Computed values

* Sr2La2CoFeO8 (Amm2): r2SCAN density 6.33 g/cc, energy relative to competing phases -2 meV/atom, cohesive energy 5.91 eV atom⁻¹
* silver indium sulfide (AgIn5S8) (F-43m): r2SCAN density 4.84 g/cc, energy relative to competing phases -13 meV/atom, cohesive energy 3.47 eV atom⁻¹; vs expt.: AgIn5S8 (spinel, Fd-3m): density 4.85 g/cm³ (experimental, not X-ray)